At the LDA level, Sn-substituted rutile TiO2 (1 Sn_Ti per 8-f.u. cell) (fully strained epitaxial (101) film on MoO2, P1 phase, ideal rutile axes, monodomain, T = 0 K, fixed strain) (remark: the same calculation in r2SCAN+rVV10 missed its lab check; for one orientation of the dopants; the cell is polar, so this may be a frozen ferroelectric's response; undoped rutile TiO2 comes out much too soft) shows a permittivity between fields of ±1 MV/cm (normal to the film) of 132, a polarization induced by 1 MV/cm (normal to the film, in the stiffer sense) of 10.44 μC/cm² and an energy density stored at 1 MV/cm (normal to the film, in the stiffer sense) of 5.15 J/cm³.

At the r2SCAN+rVV10 with PBEsol's Born charges and ε∞ level, perovskite SrTiO3:Ba (4 Ba_Sr per 8 f.u.) (one quasi-random cell, stress-free, space group Cc, pseudocubic axes a ≤ b ≤ c, single domain at 0 K and fixed strain) (remark: this method missed its lab check; seems to include a switch that may be irreversible; the cell is polar, so this may be a frozen ferroelectric's response; omits the quantum motion that keeps real SrTiO3 non-polar) shows a permittivity between fields of ±1 MV/cm (along b) of 260, a polarization induced by 1 MV/cm (along b, in the stiffer sense) of 7.06 μC/cm², an energy density stored at 1 MV/cm (along b, in the stiffer sense) of 3.15 J/cm³, a polarization induced by 1 MV/cm (along b, in the softer sense) of 38.82 μC/cm² and an energy density stored at 1 MV/cm (along b, in the softer sense) of 4.41 J/cm³.

According to LDA, perovskite-type BaCeO3 (Pnma, relaxed to zero stress, pseudocubic a ≤ b ≤ c, monodomain, T = 0 K, strain held fixed) (remark: not checked against measurements) has a permittivity between fields of ±1 MV/cm (along a) of 26.2, a polarization induced by 1 MV/cm (along a) of 2.23 μC/cm² and an energy density stored at 1 MV/cm (along a) of 1.12 J/cm³.

According to LDA, perovskite-type SrTiO3 ((110) film at +1% biaxial strain, space group Cc, pseudocubic axes a ≤ b, single domain at 0 K and fixed strain) (remark: the same calculation in r2SCAN+rVV10 missed its lab check; seems to include a switch that may be irreversible; the cell is polar, so this may be a frozen ferroelectric's response; omits the quantum motion that keeps real SrTiO3 non-polar) has a permittivity between fields of ±1 MV/cm (normal to the film) of 239, a polarization induced by 1 MV/cm (normal to the film, in the stiffer sense) of 13.94 μC/cm² and an energy density stored at 1 MV/cm (normal to the film, in the stiffer sense) of 5.41 J/cm³.

According to r2SCAN+rVV10 with PBEsol's Born charges and ε∞, Sn-substituted rutile TiO2 (1 Sn_Ti per 8-f.u. cell) ((110) film with the in-plane lattice parameters of SnO2, Cm symmetry, ideal rutile axes ordered a ≤ b, one domain, cell shape and volume fixed, 0 K) (remark: this method missed its lab check; the cell is polar, so this may be a frozen ferroelectric's response; undoped rutile TiO2 comes out much too soft) has a permittivity between fields of ±1 MV/cm (normal to the film) of 71.5, a polarization induced by 1 MV/cm (normal to the film) of 6.24 μC/cm² and an energy density stored at 1 MV/cm (normal to the film) of 3.05 J/cm³.

At the GGA-PBEsol level, oxygen-deficient Lu-doped rutile TiO2 (2 Ti-site Lu and 1 O vacancy in 12 f.u.) (lowest arrangement found, stress-free, space group Pm, the ideal rutile cell's axes a ≤ b, single domain at 0 K and fixed strain) (remark: the same calculation in r2SCAN+rVV10 missed its lab check; the rutile cell can't hold a distortion that may lower it; the cell is polar, so this may be a frozen ferroelectric's response; undoped rutile TiO2 comes out much too soft) shows a permittivity between fields of ±1 MV/cm (along c) of 56.8, a polarization induced by 1 MV/cm (along c, in the stiffer sense) of 4.37 μC/cm², an energy density stored at 1 MV/cm (along c, in the stiffer sense) of 2.14 J/cm³, a polarization induced by 1 MV/cm (along c, in the softer sense) of 5.52 μC/cm² and an energy density stored at 1 MV/cm (along c, in the softer sense) of 2.91 J/cm³.

At the LDA level, (In + F)-doped rutile TiO2 (8-f.u. cell, 1 Ti replaced with In, 1 O replaced with F) (minimum-energy arrangement among those tried, cell and ions relaxed to zero stress, Cm, a ≤ b along the undistorted rutile axes, single-domain state, fixed cell, 0 K) (remark: the same calculation in r2SCAN+rVV10 missed its lab check; undoped rutile TiO2 comes out much too soft) shows a permittivity between fields of ±1 MV/cm (along b) of 116, a polarization induced by 1 MV/cm (along b, in the stiffer sense) of 9.48 μC/cm², an energy density stored at 1 MV/cm (along b, in the stiffer sense) of 4.48 J/cm³, a polarization induced by 1 MV/cm (along b, in the softer sense) of 10.86 μC/cm² and an energy density stored at 1 MV/cm (along b, in the softer sense) of 5.28 J/cm³.

At the r2SCAN+rVV10 with PBEsol's Born charges and ε∞ level, anatase TiO2 co-doped with 2 Y substituting for Ti and 2 interstitial Li per 8 formula units (energetically most favorable arrangement found, stress-free cell (P-1), referred to ideal anatase axes with a ≤ b, mechanically clamped single-domain response at 0 K) (remark: this method missed its lab check; the anatase cell is partly reconstructed) shows a permittivity between fields of ±1 MV/cm (along a) of 44.4, a polarization induced by 1 MV/cm (along a) of 3.84 μC/cm² and an energy density stored at 1 MV/cm (along a) of 1.92 J/cm³.

According to r2SCAN+rVV10 with PBEsol's Born charges and ε∞, perovskite LaAlO3 ((111) film at +2% biaxial strain, space group R-3c, pseudocubic axes a ≤ b ≤ c, single domain at 0 K and fixed strain) (remark: not checked against measurements) has a permittivity between fields of ±1 MV/cm (normal to the film) of 27.9, a polarization induced by 1 MV/cm (normal to the film) of 2.38 μC/cm² and an energy density stored at 1 MV/cm (normal to the film) of 1.20 J/cm³.

At the r2SCAN+rVV10 with PBEsol's Born charges and ε∞ level, anatase TiO2 with 4 Sc for Ti and 4 Ta for Ti in 8 formula units (lowest arrangement found, stress-free, space group P2/c, the ideal anatase cell's axes a ≤ b, single domain at 0 K and fixed strain) (remark: this method missed its lab check) shows a permittivity between fields of ±1 MV/cm (along b) of 15.7, a polarization induced by 1 MV/cm (along b) of 1.30 μC/cm² and an energy density stored at 1 MV/cm (along b) of 0.65 J/cm³.

According to LDA, perovskite CaTiO3:Mg (1 Mg_Ca per 8 f.u.) (stress-free, space group Pm, pseudocubic axes a ≤ b ≤ c, single domain at 0 K and fixed strain) (remark: the same calculation in r2SCAN+rVV10 missed its lab check; the cell is polar, so this may be a frozen ferroelectric's response; r2SCAN+rVV10 overestimates undoped CaTiO3's permittivity) has a permittivity between fields of ±1 MV/cm (along b) of 129, a polarization induced by 1 MV/cm (along b) of 11.29 μC/cm² and an energy density stored at 1 MV/cm (along b) of 5.21 J/cm³.

At the r2SCAN+rVV10 with PBEsol's Born charges and ε∞ level, perovskite CaTiO3:Zr (1 Zr_Ti per 8 f.u.) (stress-free, space group P1, pseudocubic axes a ≤ b ≤ c, single domain at 0 K and fixed strain) (remark: this method missed its lab check; the cell is polar, so this may be a frozen ferroelectric's response; r2SCAN+rVV10 overestimates undoped CaTiO3's permittivity) shows a permittivity between fields of ±1 MV/cm (along a) of 171, a polarization induced by 1 MV/cm (along a, in the stiffer sense) of 14.54 μC/cm², an energy density stored at 1 MV/cm (along a, in the stiffer sense) of 5.52 J/cm³, a polarization induced by 1 MV/cm (along a, in the softer sense) of 15.51 μC/cm² and an energy density stored at 1 MV/cm (along a, in the softer sense) of 5.56 J/cm³.